{"compound": "Y2CBr2", "space_group": "R-3m", "system": "at 300 K", "method": "r²SCAN+rVV10", "median speed (heat carriers along the worst direction) [km/s]": 1.6, "median lifetime (heat carriers along the worst direction) [ps]": 54}
{"compound": "Pr2TiO5", "space_group": "Pnma, orthorhombic", "system": "600 K", "method": "r2SCAN", "median speed (heat carriers along the best direction) [km/s]": 2.6, "median lifetime (heat carriers along the best direction) [ps]": 4.2}
{"compound": "HfP2S6", "space_group": "R3, rhombohedral", "system": "300 K", "method": "r²SCAN+rVV10", "median speed (heat carriers along the worst direction) [km/s]": 1.5, "median lifetime (heat carriers along the worst direction) [ps]": 53}
{"compound": "GeO", "space_group": "Pca21", "system": "at 600 K", "method": "r²SCAN+rVV10", "median speed (heat carriers along the worst direction) [km/s]": 1.4, "median lifetime (heat carriers along the worst direction) [ps]": 26}
{"compound": "CaPtIrO6", "space_group": "P-31c, trigonal", "system": "300 K", "method": "r2SCAN", "median speed (heat carriers along the best direction) [km/s]": 2.1, "median lifetime (heat carriers along the best direction) [ps]": 15}
{"compound": "BaMnO2Br", "space_group": "Cmcm, orthorhombic", "system": "300 K", "method": "r²SCAN+U", "median speed (heat carriers along the worst direction) [km/s]": 1.2, "median lifetime (heat carriers along the worst direction) [ps]": 11}
{"compound": "CuAlP2Se6", "space_group": "R3", "system": "at 600 K", "method": "r²SCAN+rVV10", "median speed (heat carriers along the worst direction) [km/s]": 1.5, "median lifetime (heat carriers along the worst direction) [ps]": 11}
{"compound": "Ba2Cu2ZrSe5", "space_group": "C2/m", "system": "at 300 K", "method": "r²SCAN+rVV10", "median speed (heat carriers along the best direction) [km/s]": 1.6, "median lifetime (heat carriers along the best direction) [ps]": 5.2}
{"compound": "TaO2I", "space_group": "Cmcm", "system": "at 600 K", "method": "r²SCAN+rVV10", "median speed (heat carriers along the worst direction) [km/s]": 1.4, "median lifetime (heat carriers along the worst direction) [ps]": 54}
{"compound": "FrZnI3", "space_group": "Cmc2_1, orthorhombic", "system": "300 K", "method": "r²SCAN+rVV10", "median speed (heat carriers along the worst direction) [km/s]": 0.67, "median lifetime (heat carriers along the worst direction) [ps]": 6.0}
{"compound": "Nd4O4Se3", "space_group": "Amm2, orthorhombic", "system": "300 K", "method": "r2SCAN", "median speed (heat carriers along the best direction) [km/s]": 1.6, "median lifetime (heat carriers along the best direction) [ps]": 8.2}
{"compound": "cupric sulfate", "space_group": "C2/c, monoclinic", "system": "300 K", "method": "r2SCAN", "median speed (heat carriers along the best direction) [km/s]": 2.6, "median lifetime (heat carriers along the best direction) [ps]": 11}
{"compound": "ZnRuO4", "space_group": "P2/c, monoclinic", "system": "600 K", "method": "r2SCAN", "median speed (heat carriers along the worst direction) [km/s]": 2.0, "median lifetime (heat carriers along the worst direction) [ps]": 2.9}
{"compound": "groutite (manganese(III) oxide hydroxide)", "system": "600 K", "method": "r²SCAN+U", "median speed (heat carriers along the best direction) [km/s]": 3.9, "median lifetime (heat carriers along the best direction) [ps]": 3.2}
{"compound": "diantimony tritelluride", "space_group": "P-3m1, trigonal", "system": "300 K", "method": "r²SCAN+rVV10", "median speed (heat carriers along the best direction) [km/s]": 1.2, "median lifetime (heat carriers along the best direction) [ps]": 12}
{"compound": "Ba2YInO5", "space_group": "Cmc21", "system": "at 300 K", "method": "r2SCAN", "median speed (heat carriers along the worst direction) [km/s]": 1.7, "median lifetime (heat carriers along the worst direction) [ps]": 8.7}
{"compound": "LiU3O8", "space_group": "Amm2", "system": "at 600 K", "method": "r²SCAN+U", "median speed (heat carriers along the best direction) [km/s]": 3.5, "median lifetime (heat carriers along the best direction) [ps]": 3.2}
{"compound": "RhOF", "space_group": "Pmmn", "system": "at 600 K", "method": "r²SCAN+rVV10", "median speed (heat carriers along the worst direction) [km/s]": 1.5, "median lifetime (heat carriers along the worst direction) [ps]": 11}
{"compound": "CaMn3O(PO4)3", "space_group": "P2_1/m, monoclinic", "system": "300 K", "method": "r²SCAN+U", "median speed (heat carriers along the worst direction) [km/s]": 2.1, "median lifetime (heat carriers along the worst direction) [ps]": 4.1}
{"compound": "SrScO(BO3)", "space_group": "Pnma, orthorhombic", "system": "300 K", "method": "r2SCAN", "median speed (heat carriers along the worst direction) [km/s]": 2.6, "median lifetime (heat carriers along the worst direction) [ps]": 8.5}
{"compound": "ZrSiTe4", "space_group": "Cmc21", "system": "at 600 K", "method": "r²SCAN+rVV10", "median speed (heat carriers along the worst direction) [km/s]": 1.2, "median lifetime (heat carriers along the worst direction) [ps]": 41}
{"compound": "KZnAs", "space_group": "P63/mmc", "system": "at 600 K", "method": "r²SCAN+rVV10", "median speed (heat carriers along the worst direction) [km/s]": 1.6, "median lifetime (heat carriers along the worst direction) [ps]": 4.6}
{"compound": "rhombohedral moly disulfide", "system": "300 K", "method": "r²SCAN+rVV10", "median speed (heat carriers along the worst direction) [km/s]": 1.3, "median lifetime (heat carriers along the worst direction) [ps]": 60}
{"compound": "MnPS4", "space_group": "C2/m, monoclinic", "system": "300 K", "method": "r²SCAN+rVV10", "median speed (heat carriers along the best direction) [km/s]": 3.7, "median lifetime (heat carriers along the best direction) [ps]": 12}
{"compound": "rubidium niobate", "space_group": "P-1, triclinic", "system": "300 K", "method": "r2SCAN", "median speed (heat carriers along the worst direction) [km/s]": 0.98, "median lifetime (heat carriers along the worst direction) [ps]": 1.3}
{"compound": "V2O5", "space_group": "C2/m", "system": "at 300 K", "method": "r²SCAN+rVV10", "median speed (heat carriers along the best direction) [km/s]": 3.2, "median lifetime (heat carriers along the best direction) [ps]": 5.5}
{"compound": "Ca2GaRhO5", "space_group": "Cmc2_1, orthorhombic", "system": "300 K", "method": "r2SCAN", "median speed (heat carriers along the best direction) [km/s]": 2.7, "median lifetime (heat carriers along the best direction) [ps]": 3.8}
{"compound": "Ac2SiI2", "space_group": "R-3m, rhombohedral", "system": "600 K", "method": "r²SCAN+rVV10", "median speed (heat carriers along the best direction) [km/s]": 1.2, "median lifetime (heat carriers along the best direction) [ps]": 11}
{"compound": "Mn2TiTe6", "space_group": "C2/m", "system": "at 300 K", "method": "r²SCAN+rVV10", "median speed (heat carriers along the best direction) [km/s]": 1.3, "median lifetime (heat carriers along the best direction) [ps]": 14}
{"compound": "K3Cr11S18", "space_group": "C2/m, monoclinic", "system": "600 K", "method": "r2SCAN", "median speed (heat carriers along the best direction) [km/s]": 2.0, "median lifetime (heat carriers along the best direction) [ps]": 2.1}
{"compound": "Sr4NF5", "space_group": "Immm, orthorhombic", "system": "300 K", "method": "r2SCAN", "median speed (heat carriers along the worst direction) [km/s]": 1.9, "median lifetime (heat carriers along the worst direction) [ps]": 12}
{"compound": "Na2PdO3", "space_group": "C2/m, monoclinic", "system": "300 K", "method": "r2SCAN", "median speed (heat carriers along the worst direction) [km/s]": 2.2, "median lifetime (heat carriers along the worst direction) [ps]": 12}